Q: What does r2SCAN+rVV10 give for SnLaRbS4 [#11]?
A: The E_hull is 31 meV per atom, the E_coh per atom is 4.47 eV per atom, the ρ is 3.86 g/cm3 and the formation energy with SOC is -1.489 eV per atom.